DFT results

Formula; Space group; System; Method; Mean distance to the nearest neighbour [Å]; Distance between the film's outermost nuclei [Å]; Shortest distance between two atoms [Å]
ordered Hf₀.₅Ti₀.₅N; P6̄m2, no. 187; (112̄0) face, 7.6 Å thick layer; PBE; 2.080; 6.132; 1.962
TiMg; Pm3̄m, no. 221; (110) face, 7.1 Å thick layer; PBEsol; 2.791; 5.135; 2.678